Calculated properties

| Formula | Functional | Remark | Rate per path of hopping in the second easiest direction (25 °C) [s⁻¹] | Rate per path of hopping in the second easiest direction (100 °C) [s⁻¹] | Rate per path of hopping in the second easiest direction (250 °C) [s⁻¹] | Rate per path of hopping in the second easiest direction (400 °C) [s⁻¹] |
|---|---|---|---|---|---|---|
| single Bi adatom on clean NiSi(010) (Pnma setting with b as the shortest axis) | transition-state theory on RPBE with r2SCAN+rVV10's prefactor | the same calculation in r2SCAN+rVV10 missed its lab check on barriers; the thin slab distorts; the surface is metastable, as it has a lower form | 27 | 3900 | 1.1e+06 | 2.6e+07 |